First-principles data

| compound | space group | case | method | remark | result |
|---|---|---|---|---|---|
| SrCaSe4 | P4/nbm | - | SevenNet-l3i5 (machine-learned potential) | - | elastic constant C44 20.97 GPa; Poisson's ratio (Hill average) 0.273; longitudinal speed of sound in a polycrystal 3.799 km/s; transverse speed of sound in a polycrystal 2.123 km/s; elastic Debye temperature 236.5 K |
| barium tantalum oxide Ba3Ta4O12 | Im-3m, #229 | Sb-on-Ta substitution, 1/8 substitution | MACE-MPA-0 (machine-learned potential) | - | substitution energy 3.97 eV |
| M'-yttrium tantalate | P2/c, #13 | Ir-on-Ta substitution, 1/4 substitution | DFT-r2SCAN | - | net spin moment of the cell 2 μB; largest spin moment on one atom 0.900 μB |
| intermetallic LaScZn8Ga4 | C2/m, #12 | - | r²SCAN+D3(BJ)-ATM | - | volume 16.9 Å³/atom |
| intermetallic La8CoCu2 | C2/m, #12 | Ni-on-Cu substitution, 1/6 substitution | DFT-r2SCAN | - | lattice constant a 19.30 Å; lattice constant b 3.972 Å; lattice constant c 8.863 Å; mean distance from the doped site to its 7 nearest neighbours 2.962 Å; change in volume per atom -0.511 % |
| barium rhodium palladium antimonide BaRhPdSb2 | - | (100) thin film, roughly 9 angstroms thick, using the ordered phase's crystallographic axes | DFT (LDA) | - | work function 4.07 eV |
| La4PtSeS2 | P2/m, #10 | P-on-S substitution (site 1 of 2), 1/8 substitution | r²SCAN+SOC | doubtful: it includes the strain energy of another functional's geometry | substitution energy 1.22 eV |
| Ni3V2O8 | Cmce | Zn substituting for V, 1 in 4 | DFT-r2SCAN | - | net spin moment of the cell 9 μB; largest spin moment on one atom 1.586 μB |
| CaNiSiGe2 | I4mm, #107 | (100) surface plane, thickness t = 4.2 Å | DFT-r2SCAN | - | surface energy 0.92 J/m2 |
| TlPdF3 | Pm-3m | neutral Tl-on-Pd antisite, 40-atom cell, from the pure elements | DFT-HSE06 | doubtful: it includes the strain energy of another functional's geometry | formation energy -3.47 eV |
| Zr3NbS8 | R-3m | - | rVV10 | - | computed band gap 0.00 eV |
| intermetallic Au7Cu2 | P-31m, #162 | Pd-on-Au substitution (next to 6 Au and 6 Cu), 1/21 substitution | DFT-r2SCAN | doubtful | density of states within about 0.4 eV of the Fermi level 0.240 states/eV per atom |